Calculated properties

r2SCAN gives Sc2TaNbO8 [No. 8] an average distance between Sc and its 6 nearest neighbours of 2.117 angstrom.